Within r²SCAN+rVV10, the ligand transfer F* + HI → I* + HF, which hands I to a top Hf atom (originally bonded to 5 F and 1 O) on amorphous HfO2 with 6.7 F per nm² (1.19 nm² cell) (remark: one patch of a glass that a learned potential made; the saddle covers only part of the step; the surface is metastable, as it has a lower form) is found to have a I-Hf distance at the transition state (a bond that the reaction forms) of 3.09 Å, a H-F distance at the transition state (a bond that the reaction forms) of 1.38 Å, a H-I distance at the transition state (a bond that the reaction breaks) of 1.72 Å, a F-Hf distance at the transition state (a bond that the reaction breaks, shorter of two) of 2.08 Å, a F-Hf distance at the transition state (a bond that the reaction breaks, longer of two) of 2.74 Å and a lower bound on the transition state's imaginary frequency of 71 cm-1.